DFT results

1. a-InZnO (In:Zn = 5:1), O atom (bonded to 2 In and 1 Zn; to 2 In and 2 Zn without the defect; 3.21 Å from the defect) at an O vacancy holding two H (charge +2; as one H on metal and a hydroxyl; the missing O was bonded to 2 In and 1 Zn; nearest metals Zn at 1.8 Å, In at 2.2 Å, In at 2.5 Å, In at 3.4 Å and In at 3.4 Å): LAK on r²SCAN geometries (remark: such values missed their lab check; a learned potential made the glass) ¹⁷O C_Q -2.80 MHz
2. a-GaZnO (Ga:Zn = 1:1), O atom (bonded to 2 Ga and 1 Zn; 3.54 Å from the defect) at interstitial H (charge -1; as H on metal; nearest metals Zn at 1.6 Å, Zn at 2.2 Å, Zn at 2.4 Å, Zn at 2.8 Å and Ga at 2.8 Å): DFT-r2SCAN (remark: such values missed their lab check; a learned potential made the glass; usually not the lowest form at this charge; includes a lasting rearrangement of the glass) ¹⁷O C_Q 4.14 MHz, quadrupole asymmetry parameter η 0.59
3. amorphous In-Ga oxide (In:Ga = 1:2), O atom (bonded to 3 Ga at 1.88 to 1.96 Å), defect-free, quenched sample 5: r²SCAN with semicore states (remark: such values missed their lab check; a learned potential made the glass) ¹⁷O C_Q 4.58 MHz
4. a-InZnO (In:Zn = 1:1), O atom (bonded to 3 In and 1 Zn at 1.99 to 2.29 Å), defect-free, quenched sample 5: r²SCAN with semicore states (remark: such values missed their lab check; a learned potential made the glass) ¹⁷O C_Q 2.85 MHz
5. amorphous InGaZnO_x (In/Ga/Zn molar ratio 1/3/6), O atom (of a hydroxyl; neighbours Zn at 1.96 Å (which has 4 O), Zn at 2.00 Å (4 O), Zn at 2.21 Å (4 O); H at 0.979 Å; 0.98 Å from the defect) at interstitial H (charge +1; as a hydroxyl; nearest metals Zn at 2.4 Å, Zn at 2.4 Å, Zn at 2.6 Å, Ga at 2.8 Å and Zn at 2.8 Å): DFT-r2SCAN (remark: such values missed their lab check; a learned potential made the glass; includes a lasting rearrangement of the glass) ¹⁷O C_Q -5.21 MHz, quadrupole asymmetry parameter η 0.49
6. amorphous InGaZnO_x (In/Ga/Zn molar ratio 2/3/1), O atom (bonded to 1 In, 2 Ga and 1 Zn; to 1 In and 3 Ga without the defect; 2.70 Å from the defect) at interstitial H (charge -1; as a hydroxyl; nearest metals In at 2.6 Å, Ga at 2.8 Å, In at 2.9 Å, Ga at 3.0 Å and In at 3.1 Å): HSE06 on r²SCAN geometries (remark: such values missed their lab check; a learned potential made the glass; metals trap two of the electrons, and in HSE06 such forms are almost never as stable as charge +1; includes a lasting rearrangement of the glass) ¹⁷O C_Q 5.75 MHz
7. a-InGaO (In:Ga = 1:5), O atom (bonded to 1 In and 2 Ga; 3.20 Å from the defect) at interstitial H (charge +1; as a hydroxyl; nearest metals Ga at 2.4 Å, Ga at 2.5 Å, Ga at 2.9 Å, In at 3.0 Å and Ga at 3.1 Å): HSE06 on r²SCAN geometries (remark: such values missed their lab check; a learned potential made the glass; includes a lasting rearrangement of the glass) ¹⁷O C_Q 4.12 MHz
8. amorphous InGaZnO_x (In/Ga/Zn molar ratio 5/1/6), O atom (bonded to 2 In and 1 Zn; 2.78 Å from the defect) at an O vacancy holding two H (charge 0; as one H on metal and a hydroxyl; the missing O was bonded to 2 In and 1 Ga; nearest metals Ga at 1.9 Å, In at 2.3 Å, In at 2.5 Å, Zn at 3.2 Å and Zn at 3.8 Å): HSE06 on r²SCAN geometries (remark: such values missed their lab check; a learned potential made the glass; it may ionize in a larger cell) ¹⁷O C_Q 6.63 MHz
9. a-InGaO (In:Ga = 2:1), O atom (bonded to 3 In and 1 Ga; 3.58 Å from the defect) at interstitial H (charge +1; as a hydroxyl; nearest metals Ga at 2.2 Å, Ga at 2.5 Å, In at 2.7 Å, In at 2.8 Å and Ga at 2.8 Å): HSE06 on r²SCAN geometries (remark: such values missed their lab check; a learned potential made the glass) ¹⁷O C_Q -3.76 MHz
10. a-GaZnO (Ga:Zn = 2:1), O atom (bonded to 3 Ga at 1.84 to 1.96 Å), defect-free, quenched sample 8: r²SCAN with semicore states (remark: such values missed their lab check; a learned potential made the glass) ¹⁷O C_Q 4.75 MHz
11. amorphous InGaZnO_x (In/Ga/Zn molar ratio 3/1/1), O atom (bonded to 2 In and 2 Zn at 2.02 to 2.10 Å), defect-free, quenched sample 5: LAK on r²SCAN geometries (remark: such values missed their lab check; a learned potential made the glass) ¹⁷O C_Q 2.07 MHz
12. amorphous InGaZnO_x (In/Ga/Zn molar ratio 5/1/3), O atom (bonded to 2 In and 2 Zn; 3.05 Å from the defect) at an O vacancy holding two H (charge +2; as one H on metal and a hydroxyl; the missing O was bonded to 2 In and 2 Zn; nearest metals In at 1.9 Å, Zn at 2.1 Å, Zn at 2.2 Å, In at 2.6 Å and Zn at 3.7 Å): HSE06 on r²SCAN geometries (remark: such values missed their lab check; a learned potential made the glass) ¹⁷O C_Q 2.76 MHz
13. amorphous InGaZnO_x (In/Ga/Zn molar ratio 3/2/1), O atom (bonded to 1 In, 1 Ga and 1 Zn; to 1 In, 1 Ga and 2 Zn without the defect; 2.78 Å from the defect) at an O vacancy holding one H (charge -1; as H on metal; the missing O was bonded to 1 In, 2 Ga and 1 Zn; nearest metals Ga at 1.8 Å, Ga at 2.2 Å, In at 2.5 Å, Ga at 3.0 Å and Zn at 3.2 Å): DFT-r2SCAN (remark: such values missed their lab check; a learned potential made the glass; it may ionize in a larger cell; metals trap two of the electrons, and in HSE06 such forms are almost never as stable as charge +1; includes a lasting rearrangement of the glass) ¹⁷O C_Q 4.15 MHz, quadrupole asymmetry parameter η 0.39
14. amorphous In-Ga-Zn oxide (In:Ga:Zn = 2:1:2), O atom (bonded to 1 In, 2 Ga and 1 Zn; 2.82 Å from the defect) at an O vacancy (charge 0; the missing O was bonded to 2 In and 1 Zn; nearest metals In at 1.9 Å, Zn at 2.3 Å, Zn at 2.6 Å, In at 2.7 Å and Zn at 3.2 Å): DFT-r2SCAN (remark: such values missed their lab check; a learned potential made the glass; it may ionize in a larger cell) ¹⁷O C_Q 2.18 MHz, quadrupole asymmetry parameter η 0.40
15. a-GaZnO (Ga:Zn = 5:1), O atom (bonded to 3 Ga; 3.63 Å from the defect) at interstitial H (charge +1; as a hydroxyl; nearest metals Ga at 2.3 Å, Ga at 2.4 Å, Ga at 2.7 Å, Ga at 2.9 Å and Ga at 3.0 Å): HSE06 on r²SCAN geometries (remark: such values missed their lab check; a learned potential made the glass) ¹⁷O C_Q 6.81 MHz
16. a-InGaO (In:Ga = 1:1), O atom (bonded to 3 In and 1 Ga; 2.54 Å from the defect) at interstitial H (charge +1; as a hydroxyl; nearest metals Ga at 2.4 Å, Ga at 2.5 Å, In at 2.6 Å, In at 2.6 Å and In at 2.7 Å): LAK on r²SCAN geometries (remark: such values missed their lab check; a learned potential made the glass; the sign means little, as η is near 1) ¹⁷O C_Q -2.35 MHz